Crystal; Case; Functional; Remark; ²H quadrupole coupling constant C_Q [MHz]; EFG asymmetry parameter η
amorphous Ga2O3; "H atom (neighbours Ga at 1.58 Å (which has 2 O), Ga at 1.90 Å (4 O); nearest O at 2.23 and 2.49 Å) at an O vacancy with one H 2.3 Å away (charge -1; as H on metal; the missing O was bonded to 3 Ga; the metals nearest to the vacant site are Ga at 1.0 Å, Ga at 1.7 Å, Ga at 3.0 Å, Ga at 3.5 Å and Ga at 3.6 Å)"; LAK on r²SCAN geometries; "such values missed their lab check, which had only other elements; a learned potential made the glass; metals trap two of the electrons; includes a lasting rearrangement of the glass"; 0.095; 0.13
amorphous InZnO_x (In/Zn = 5/1); "H atom (of a hydroxyl; nearest O at 1.000 and 1.56 Å; its O has Zn at 2.01 Å (which has 4 O), In at 2.08 Å (5 O), Zn at 2.30 Å (5 O)) at interstitial H (charge -1; as a hydroxyl; nearest metals Zn at 2.5 Å, Zn at 2.6 Å, In at 2.7 Å, In at 2.7 Å and In at 2.8 Å)"; LAK on r²SCAN geometries; "such values missed their lab check, which had only other elements; a learned potential made the glass; it may ionize in a larger cell; metals trap two of the electrons, and in HSE06 such forms are almost never as stable as charge +1"; 0.181; 0.05
amorphous Ga-Zn oxide (Ga:Zn = 5:1); "H atom (of a hydroxyl; nearest O at 0.963 and 2.45 Å; its O has Ga at 1.92 Å (which has 5 O), Zn at 2.04 Å (5 O)) at interstitial H (charge -1; as a hydroxyl; nearest metals Zn at 2.5 Å, Ga at 2.5 Å, Ga at 2.5 Å, Ga at 2.6 Å and Ga at 2.8 Å)"; HSE06 on r²SCAN geometries; "such values missed their lab check, which had only other elements; a learned potential made the glass; metals trap two of the electrons; includes a lasting rearrangement of the glass"; 0.312; 0.04
amorphous InZnO_x (In/Zn = 1/3); "H atom (of a hydroxyl; nearest O at 1.006 and 1.62 Å; its O has Zn at 2.00 Å (which has 4 O), Zn at 2.01 Å (4 O), In at 2.24 Å (3 O)) at interstitial H (charge -1; as a hydroxyl; nearest metals Zn at 2.3 Å, Zn at 2.4 Å, Zn at 2.4 Å, In at 2.7 Å and Zn at 2.8 Å)"; DFT (r2SCAN); "such values missed their lab check, which had only other elements; a learned potential made the glass; it may ionize in a larger cell; metals trap two of the electrons, and in HSE06 such forms are almost never as stable as charge +1; includes a lasting rearrangement of the glass"; 0.176; 0.04